Formula  System  Theory  Remark  Lower bound on log10 of the oxidized W:SiO2 uptake-rate ratio at 250 °C  Upper end of the estimated range of log10 of the oxidized W to SiO2 uptake rate ratio at 250 °C
a-WO3 (4.1 OH/nm², model of W native oxide) vs. a-SiO2 (4.1 OH/nm²)  initial uptake of MoCl5 after the inhibitor (dimethylamino)trimethylsilane (100 Pa; a full layer wherever it stays), p_precursor = 10 Pa  transition-state theory on rev-vdW-DF2//r2SCAN+rVV10 (no better than guessing on published processes)  this method missed its lab check on sticking probabilities; first steps on ideal surfaces, not a film's selectivity; one patch of a glass that a learned potential made; the limits are for a further step that takes 1 s or no time; the slab has a lower form; this approach missed its lab check on selectivity; uptake on oxidised W may be too high  0.4  3.3